Calculated properties

compound  case  theory  calculated band gap [eV]  expt.
FeSi-type chromium monosilicide  -4.5% strain along the [110] axis, no transverse cell relaxation  BEEF-vdW  0.00  unstrained CrSi (P213): band gap 0 eV (metallic, no gap)